First-principles data

r2SCAN with spin-orbit coupling gives NaMnSb in P4/nmm (spins: c) an inversion energy by r2SCAN (negative if inverted) of 1.24 eV. r2SCAN with spin-orbit coupling predicts that Rb2NaAu3Bi2 in R3m has an inversion energy by r2SCAN (negative if inverted) of 0.44 eV. r2SCAN with spin-orbit coupling gives In2Po2Te in R3m an inversion energy by r2SCAN (negative if inverted) of -0.19 eV. r2SCAN with spin-orbit coupling gives rhombohedral CaBi2Te2S2 in R-3m an inversion energy by r2SCAN (negative if inverted) of 0.23 eV. r2SCAN with spin-orbit coupling gives rhombohedral SrReO3 in R-3c (spins: c) an inversion energy by r2SCAN (negative if inverted) of 1.43 eV.